Computed values

TaNb₅N₆ [Pmm2] by DFT (PBEsol) -> maximum first-shell bond length around tantalum 2.210 angstrom